Relaxed structures from a DFT study of the reaction O-H* + Ga(NMe2)3 → O-Ga(NMe2)2* + HNMe2 (first ligand exchange) on hydroxylated monoclinic HfO2(-111), with 2.3 terminal OH and 2.3 bridging OH per nm²

They can include metastable forms and reference structures, such as a clean host or a free molecule. Learned potentials proposed many of the starting structures, and made any amorphous part.

A slab (C4GaH23Hf36N2O78), relaxed in r2SCAN+rVV10 with the first 45 atoms held:
144
Lattice="11.8704 0 0 -4.9449 11.0328 0 0 0 27.5" pbc="T T F"
H 5.751 0.775 6.004
H 0.148 4.439 6
H 6.411 8.122 6.001
O 6.536 0.742 6.556
O 0.933 4.409 6.553
O 7.196 8.091 6.554
H 7.313 2.317 6.789
H 1.708 5.995 6.787
H -3.897 9.674 6.787
O 7.827 3.063 7.194
O 2.221 6.74 7.193
O -3.384 10.418 7.194
O 10.59 0.437 7.717
O 4.985 4.115 7.717
O -0.62 7.793 7.717
O 4.18 0.523 7.891
O -1.425 4.201 7.891
O 4.84 7.878 7.891
O 1.743 1.992 8.309
Hf 9.5 2.307 8.263
O 8.008 5.67 8.308
Hf 3.895 5.984 8.263
O 2.403 9.348 8.307
Hf -1.71 9.662 8.263
Hf 6.26 0.164 8.485
O 8.253 0.694 8.528
Hf 3.756 2.563 8.468
Hf 0.655 3.841 8.484
O 2.648 4.372 8.528
Hf -1.849 6.241 8.467
Hf 6.92 7.519 8.484
O -2.957 8.05 8.527
Hf 4.416 9.918 8.467
Hf 0.508 0.409 8.787
Hf 6.774 4.087 8.787
Hf 1.168 7.764 8.787
O 5.817 2.116 9.188
O 0.213 5.793 9.187
O 6.478 9.47 9.187
O -0.556 2.245 9.378
O 5.71 5.923 9.378
O 0.104 9.6 9.378
O 8.502 3.201 9.728
O 2.897 6.879 9.728
O -2.708 10.556 9.728
O 3.698 2.76 10.431
O -1.906 6.454 10.44
O 4.361 10.119 10.432
O 6.609 0.147 10.787
O 1.006 3.828 10.786
O 7.284 7.502 10.8
O 0.206 0.295 10.939
O 6.472 3.979 10.936
O 0.864 7.66 10.948
Hf 5.493 1.974 11.288
Hf -0.124 5.664 11.311
Hf 6.156 9.329 11.292
Hf -0.269 2.276 11.533
Hf 6.001 5.959 11.541
O 4.221 0.416 11.618
O -1.385 4.085 11.603
O 4.886 7.77 11.61
Hf 0.389 9.639 11.591
O 9.624 1.677 11.669
Hf 8.511 3.489 11.747
O 4.019 5.364 11.666
Hf 2.903 7.178 11.746
O -1.581 9.034 11.706
Hf -2.69 10.846 11.753
Hf 8.358 0.118 11.976
Hf 2.756 3.804 11.963
Hf -2.824 7.456 12.02
O 1.772 1.79 12.346
O 8.035 5.465 12.36
O 2.433 9.154 12.353
O 7.227 1.946 12.503
O 1.63 5.635 12.506
O -3.967 9.305 12.51
O 4.562 3.017 12.831
O 5.206 10.356 12.84
O -1.061 6.638 12.884
O -0.278 2.541 13.564
O 5.98 6.213 13.575
O 0.386 9.929 13.616
O 8.8 3.491 13.899
O 3.208 7.2 13.906
O 2.428 3.68 14.045
O -2.402 10.904 13.973
O -3.177 7.318 14.125
O 3.094 11.028 14.079
Hf 1.47 1.696 14.485
Hf 7.737 5.352 14.493
Hf 2.104 9.041 14.492
O 6.24 8.754 14.728
O 5.599 1.426 14.784
Hf 7.593 1.932 14.799
Hf 4.504 3.256 14.781
O 0.01 5.04 14.801
Hf 1.997 5.6 14.783
Hf -3.672 9.296 14.764
Hf 5.131 10.57 14.799
Hf -1.095 6.808 14.92
O 0.215 0.11 14.973
Hf -1.267 3.432 15.037
O 6.517 3.786 15.014
Hf 4.995 7.153 15.027
O 0.926 7.426 15.012
Hf -0.613 10.925 15.165
O -1.472 8.909 15.301
O 9.66 1.565 15.427
O 4.068 5.265 15.412
O 3.264 1.766 15.533
O 9.506 5.244 15.553
O 3.917 9.018 15.567
O 0.418 2.684 16.1
O 6.699 6.419 16.103
O 1.15 10.077 16.084
H 0.952 3.438 16.477
H 7.223 7.165 16.478
H 1.671 10.82 16.489
O 7.331 1.35 16.746
O 1.78 4.898 16.707
O -3.714 8.79 16.707
H 8.151 1.31 17.247
H 2.619 4.826 17.17
Ga -1.957 8.831 17.17
H 1.567 0.294 17.252
N -1.092 7.165 17.459
H 0.807 8.096 17.505
N -1.372 10.641 17.507
C 2.417 0.434 17.92
H 2.69 1.491 17.908
H 9.013 6.075 17.883
H 0.793 6.407 18.023
C 0.244 7.349 18.064
H -1.347 5.21 18.198
C -1.841 6.186 18.258
H 0.526 10.181 18.337
H 5.027 0.855 18.41
C -0.301 10.865 18.497
H 2.092 0.165 18.932
H 0.164 7.669 19.112
H -1.875 6.474 19.317
H -0.684 10.733 19.516
